[DFT (r2SCAN)] LiZrCoGe (F-43m), neutral Ge-on-Li antisite, 32-atom cell, from the pure elements: E_f = 3.11 eV
[DFT (PBEsol)] CoNiGe (P-62m), (10-10)-oriented surface, t_film = 17.1 Å (remark: doubtful): calculated energy gap = 0.00 eV